Calculated properties

PET-MAD-S 1.6 (machine-learned potential) predicts that substitutional Mo on the Nb site in TiNbRu₄Al₂ intermetallic in R3̄m, No. 166 (substitution level 1/4) has a substitution energy of 1.14 eV.
revTPSS predicts that substitutional Te on the P site in wurtzite aluminum phosphide (substitution level 1/18) (remark: doubtful: it includes the strain energy of another functional's geometry) has a substitution energy of 1.68 eV.
PBEsol predicts that As substituting for Si (site 1 of 2) in Pt6TiSi2 in P3 (1 in 6) has a substitution energy of 1.42 eV.
r2SCAN predicts that Zn substituting for Co (7-fold site) in Co9S8 in I4/mmm (1 in 18) (remark: doubtful: it includes the strain energy of another functional's geometry) has a substitution energy of 0.86 eV.
PBE gives substitutional Ga on the Si site in SiGe in P3̄m1, No. 164 (substitution level 1/18) a substitution energy of 0.20 eV.
PET-OMat-S (machine-learned potential) predicts that Bi substituting for Ta in TaNbS3Se in P3m1 (1 in 4) (remark: doubtful: it includes the strain energy of another functional's geometry) has a substitution energy of 4.42 eV.
r2SCAN gives substitutional Pd on the Au site in aurostibite (gold diantimonide) (substitution level 1/8) a substitution energy of -0.85 eV.
MACE-MPA-0 (machine-learned potential) predicts that substitutional Al on the Hf site in hafnium carbide in P6₃/mmc, No. 194 (substitution level 1/16) has a substitution energy of 2.57 eV.
LDA gives substitutional As on the Sb site (7-fold site) in Ir3Ge7-type molybdenum antimonide (substitution level 1/28) a substitution energy of -0.16 eV.
SevenNet-l3i5 (machine-learned potential) predicts that substitutional Sb on the Te site in Ti₂CTe₂ in I4/mmm, No. 139 (substitution level 1/10) (remark: doubtful: it includes the strain energy of another functional's geometry) has a substitution energy of 1.40 eV.
MACE-MPA-0 (machine-learned potential) predicts that substitutional Zn on the Ga site (site 1 of 2) in Ga₂Al₃As₄Sb in Cm, No. 8 (substitution level 1/6) has a substitution energy of 0.29 eV.
PET-MAD-S 1.6 (machine-learned potential) predicts that substitutional Se on the S site in ullmannite nickel antimony sulfide (substitution level 1/8) has a substitution energy of 0.24 eV.
PBEsol+D3(BJ) predicts that Al substituting for Ge (site 2 of 2) in Ge2SiN4 in P21/m (1 in 8) (remark: doubtful: it includes the strain energy of another functional's geometry) has a substitution energy of -1.23 eV.
PBE+D3(BJ) predicts that substitutional Br on the Te site in Pt₂S₂SeTe in Pm, No. 6 (substitution level 1/4) has a substitution energy of 0.34 eV.
PET-OMAD-S (machine-learned potential) gives substitutional Ga on the Ge site in TiVSiGe in Pm, No. 6 (-0.8% biaxial strain in the (010) plane (indexed on the ordered cell), 1 in 6) a substitution energy of -0.02 eV.
optB88-vdW gives substitutional Pb on the In site in indium aluminum oxide InAlO₃ in R32, No. 155 (substitution level 1/8) (remark: doubtful: it includes the strain energy of another functional's geometry) a substitution energy of 2.68 eV.
LDA gives substitutional Pb on the Sb site in α-cesium antimony chloride in P321, No. 150 (substitution level 1/4) a substitution energy of 0.10 eV.
PBE predicts that substitutional Ge on the Ga site in gallium aluminum antimonide GaAlSb₂ in R3m, No. 160 (substitution level 1/7) has a substitution energy of 0.97 eV.
PBE predicts that substitutional I on the S site in a sheet of indium monosulfide (substitution level 1/18) (remark: doubtful: it includes the strain energy of another functional's geometry) has a substitution energy of 1.21 eV.
LDA predicts that substitutional Y on the Zr site in monoclinic zirconia in P2₁/c, No. 14 (substitution level 1/8) (remark: doubtful: it includes the strain energy of another functional's geometry) has a substitution energy of 2.45 eV.
PET-OMat-S (machine-learned potential) gives substitutional Sn on the Ga site in gallium aluminum nitride GaAl₂N₃ in P3m1, No. 156 (substitution level 1/4) a substitution energy of 2.53 eV.
revPBE+D3(BJ) predicts that substitutional B on the Sn site (next to 1 C) in Sn₂CGe in Cm, No. 8 (substitution level 1/18) (remark: doubtful: it includes the strain energy of another functional's geometry) has a substitution energy of 0.02 eV.
PBE gives substitutional Ge on the Bi site (site 2 of 2) in bismuth ruthenium iron oxide Bi₂RuFeO₆ in R3, No. 146 (substitution level 1/6) (remark: not the ground state; doubtful) a substitution energy of 0.30 eV.
PET-OMat-S (machine-learned potential) predicts that substitutional Ti on the Zr site in hafnium zirconium oxide Hf₃ZrO₈ in P4̄m2, No. 115 (substitution level 1/4) has a substitution energy of 1.48 eV.